DFT results

Au$_{3}$Al$_{2}$ in Pnma was studied in r²SCAN, where its imaginary dielectric function ε$_{2}$ (interband only) at 0.5 eV equals 89, its imaginary dielectric function ε$_{2}$ (interband only) at 0.75 eV equals 49, its imaginary dielectric function ε$_{2}$ (interband only) at 1 eV equals 48, its imaginary dielectric function ε$_{2}$ (interband only) at 1.25 eV equals 46, its imaginary dielectric function ε$_{2}$ (interband only) at 1.5 eV equals 43 and its imaginary dielectric function ε$_{2}$ (interband only) at 2 eV equals 27. Sr$_{2}$(C$_{2}$HO$_{4}$)$_{2}$(C$_{2}$O$_{4}$)·2H$_{2}$O in P2$_{1}$/c was studied in r²SCAN+rVV10 shifted to the HSE06 gap, where its zero-frequency electronic refractive index equals 1.60, its ε$_{∞}$ equals 2.56, its 589 nm refractive index equals 1.61, its long-wavelength birefringence equals 0.097, its birefringence at 589 nm equals 0.105 and its ν$_{d}$ equals 54. Within r²SCAN, Sr2NiIn2 in C2/m is found to have a mean net atomic charge of Sr from Bader analysis of 1.30 e, a mean net atomic charge of Ni from Bader analysis of -0.88 e and a mean net atomic charge of In from Bader analysis of -0.86 e. YbPtIn$_{2}$ in Cmcm was studied in r²SCAN, where its second-order elastic constant C$_{44}$ equals 37.4 GPa, its second-order elastic constant C$_{55}$ equals 62.4 GPa and its second-order elastic constant C$_{66}$ equals 29.7 GPa. Within r²SCAN, Sc7Au2S2 in Imm2 is found to have a second-order elastic constant C$_{44}$ of 35.7 GPa, a second-order elastic constant C$_{55}$ of 51.4 GPa and a second-order elastic constant C$_{66}$ of 62.0 GPa. KSr$_{2}$AcS$_{4}$ in P2/m was studied in r²SCAN+rVV10, where its V$_{zz}$(K) equals -0.32 ×10²¹ V/m², its asymmetry parameter η of the K EFG tensor equals 0.15, its size of the K NMR quadrupolar coupling C$_{Q}$ equals 0.461 MHz, its highest K NQR frequency equals 0.232 MHz, its V$_{zz}$(Ac) equals -14.1 ×10²¹ V/m² and its asymmetry parameter η of the Ac EFG tensor equals 0.22. Within r²SCAN, Sr$_{6}$Bi$_{2}$Al$_{12}$O$_{27}$ in R3 is found to have an effective hole mass along the crystallographic c axis of 3.6 mₑ. Within r²SCAN+rVV10, Ba2NiPd in R3m is found to have a magnetic moment of 0.04 μ_B/atom.